* MgRh2RuO6 (R3), 99Ru Mössbauer spectrum: r2SCAN ruthenium isomer shift referenced to metallic ruthenium -0.33 mm/s, Ru quadrupole interaction eQV_zz 1.38 mm/s, EFG tensor eigenvalue V_zz for Ru 17.8 ×10²¹ V/m², Ru quadrupolar asymmetry parameter η_Q 0.17